Simulation summary

When a ferroelectric o-phase (Pca21) Hf0.5Zr0.5O2 (001) layer between two grounded C-terminated TiC (111) contacts (8 cation planes thick, ordered alloy, rock-salt TiC strained to fit the film, single domain, polarization counted from cubic fluorite, at the interface that the polarization points away from) is calculated with r2SCAN+rVV10 (remark: not checked against measurements; an electrode reconstructed; an interface reacted), the interfacial O–C contact density (O in the film, C in the electrode) is 3.8 per nm², the minimum distance between O in the film and C in the electrode is 1.39 Å, the mean interfacial bond length between film O and electrode C is 1.40 Å, the interfacial O–Ti contact density (O in the film, Ti in the electrode) is 16.4 per nm², the minimum distance between O in the film and Ti in the electrode is 2.01 Å and the mean interfacial bond length between film O and electrode Ti is 2.13 Å.